Formula; System; Functional; Remark; Polarization switching barrier [meV per 4-atom cell]
two-dimensional GeS monolayer with the SnS-type lattice; biaxially strained by -1%, homogeneous polarization reversal with the lattice clamped; r2SCAN+rVV10; "not checked against measurements; the gap closes away from the polar form, so it's sensitive to the k-mesh"; 573.61
an SnS-type monolayer of SnS; uniform polarization reversal at fixed lattice; HSE06 on r2SCAN+rVV10 geometries; "not checked against measurements; not at this method's own saddle"; 88.84